Computed values

r2SCAN meta-GGA run on Sr2RhTaO6 in P21/c (remark: without LO-TO splitting) finished: top zone-centre optical mode = 840 cm⁻¹
r2SCAN meta-GGA run on Nd2Zr2O7 in Fd-3m (remark: 4f moments left out) finished: magnetization M = 0.0 μ_B/atom
r²SCAN+rVV10 run on Cs₃I₅KRb in R3m, rhombohedral finished: maximum Brillouin figure of merit n⁷p²/(ρv) = 242.6 10⁻⁹ m² s/kg, mean refractive index change per unit pressure = 39.14 10⁻³ per GPa, highest photoelastic stress coefficient = 11.7 per TPa, maximum acousto-optic figure of merit M2 for longitudinal waves = 31.98 10⁻¹⁵ s³/kg
r²SCAN+rVV10 run on As₂OsPdSe₂ in P2₁, monoclinic finished: frequency of the lowest-lying optical mode = 106 cm⁻¹, wavenumber of the highest vibrational mode at the Brillouin zone center with TO–LO splitting = 295 cm⁻¹
r2SCAN meta-GGA run on BaLi₄Sb₂ in P6₃/mmc, hexagonal finished: formation energy = -0.9 eV per atom
r²SCAN+rVV10, averaged at 300 K run on Ag₂Br₆Pt in R-3, rhombohedral finished: avg. mh* = 2.67 m₀
r2SCAN meta-GGA run on MoTcW₂ in Fm-3m, cubic finished: ρ = 15.12 g/cm^3, energy relative to competing phases = 21 meV/atom, cohesive energy = 6.94 eV per atom, DOS at the Fermi level = 0.73 per eV per atom
PBEsol, for the best-conducting or the mean polarisation run on TiNbMo4 in P4/mmm, wavelength: 633, thickness: 10 (remark: above a zero of ε1 at 1.96 eV that is too damped to count) finished: ħω_p of the lowest plasmon (most conductive polarisation or polarisation average) = 10.77 eV
HSE06 hybrid DFT run on tetragonal O₃PbTi in P4mm, tetragonal finished: magnetization M = 0.0 μ_B/atom
r2SCAN meta-GGA run on InPd₂Pr in Fm-3m, cubic finished: formation energy = -0.8 eV per atom
DFT-LDA run on Cl₆Cs₂LiSb in Fm-3m, cubic finished: TDDFT absorption depth at 30.4 nm = 125.8 nm, TDDFT absorption depth at 58.4 nm = 12.8 nm, 30.4 nm reflectivity calculated with time-dependent DFT = 0.32 %, 58.4 nm reflectivity calculated with time-dependent DFT = 10.0 %, ratio of the absorption depth at 30.4 nm to that at 58.4 nm = 9.8
r2SCAN meta-GGA run on BeC₂N₂ in P-43m, cubic finished: mean atomic volume = 15 Å³ per atom